compound	space group	case	method	result
orthorhombic Cs$_2$MnSnTe$_4$	Fddd	-	r2SCAN with spin–orbit coupling	μ$_{orb}$ of Mn (spins ∥ [−0.02 0.07 1]) 0.032 Bohr magnetons; μ$_{orb}$ of Te (spins ∥ [−0.02 0.07 1]) -0.003 Bohr magnetons; μ$_{orb}$ of Mn (spins ∥ [−0.08 1 −0.02]) 0.032 Bohr magnetons; μ$_{orb}$ of Te (spins ∥ [−0.08 1 −0.02]) -0.003 Bohr magnetons
cubic Bi$_3$Ga$_5$O$_{12}$	Ia$\bar{3}$d	chlorine atom occupying an oxygen lattice site, growth conditions most conducive to defect formation	r2SCAN with HSE06 band edges	energy of formation for net charge +1 with the electron chemical potential at the VBM 0.59 eV
PuNCl	R-3m	-	r2SCAN+rVV10	net magnetization 0.79 T
t-zirconia	-	rhenium atom occupying a zirconium lattice site	r2SCAN with HSE06 band edges	acceptor ionization energy (1-/0) 4.54 eV; charge-state transition level (1-/0) under the CBM 1.17 eV
tetragonal MnNiRh$_{14}$	P4/mmm	-	r2SCAN with spin–orbit coupling	magnetic anisotropy constant K -0.13 MJ/m³; E$_{MCA}$ -0.087 meV per magnetic atom
monoclinic CaAuSi$_2$	P2$_1$/m	-	DFT (r2SCAN)	V$_{zz}$ at the Au nucleus 23.5 ×10²¹ V/m²; asymmetry parameter of the electric field gradient at Au 0.94
TaN/AlGaAs$_2$(001) interface	-	-	DFT (r2SCAN)	interfacial energy γ 0.26 J/m^2
rhombohedral La$_6$NiIr$_2$Pt	R3	-	DFT (r2SCAN)	V$_{zz}$ at the Pt nucleus -12.8 ×10²¹ V/m²; asymmetry parameter of the electric field gradient at Pt 0.00